DFT results

## diamond cubic Si, complex formed by Cl in an interstitial position and a substitutional S dopant (Clᵢ–S_Si), charge +1, atom: S with 6 Si at 2.30 to 2.96 Å and 1 Cl at 2.63 Å, part of the defect
r2SCAN ΔSCF results
remark: such values missed their lab check, which had only other elements; one k-point can split like atoms by about 0.3 eV; less sure, as charge may have moved towards the hole
ΔE_B(S 2p) relative to S_Si (q = 0): 0.06 eV
core-hole screening contribution to the S 2p binding-energy shift with respect to substitutional S_Si with charge 0: 0.21 eV

## low quartz (SiO₂), complex formed by a native O interstitial and S substituting for O (Oᵢ–S_O), charge -2, atom: S with 1 Si at 1.97 Å, part of the defect
PBEsol ΔSCF on r2SCAN geometries results
remark: such values missed their lab check, which had only other elements
ΔE_B(S 2p) relative to S_O (q = 0): -3.92 eV